Q: What does r2SCAN with HSE06 band edges give for Ga vacancy in ScGa3N4 in Cm (site 2a at 0.5 0 0.49) (remark: further charges may be stable)?
A: The charge-state transition level (3+/2+) referenced to the VBM is 0.43 eV, the charge-state transition level (3+/2+) under the CBM is 2.96 eV, the charge-state transition level (2+/+) referenced to the VBM is 1.44 eV, the charge-state transition level (2+/+) under the CBM is 1.95 eV, the charge-state transition level (+/-) referenced to the VBM is 1.52 eV and the charge-state transition level (+/-) under the CBM is 1.87 eV.

Task: estimate the r2SCAN+rVV10 with HSE06 band edges result for a vacancy on the Al sublattice in Sr5Al2Sb6 in Pnma, No. 62 (Wyckoff position 4c at (0.31, 0.25, 0.8), growth conditions giving the defect its lowest formation energy).
Answer: E_form at the VBM (q = -3) 3.25 eV

Q: What does HSE06 give for I on the Te site in rhombohedral diantimony tritelluride (Wyckoff 6c, x = 0, y = 0, z = 0.21)?
A: The charge-state transition level (+/0) referenced to the VBM is 0.45 eV and the charge-state transition level (+/0) under the CBM is 0.00 eV.

Q: What does r2SCAN give for the (010) face of Mg3HgS4 in Pmn21, No. 31 (outermost layer MgHgS2, subsurface Mg2S2)?
A: The surface energy is 0.45 J/m^2.